Calculations on Y2IrCuC in P4/mmm with DFT-r2SCAN yield a number of electrons in occupied 2p states per C atom of 3.3 and a C 2p-band center vs. E_F (occupied states) of -4.25 eV.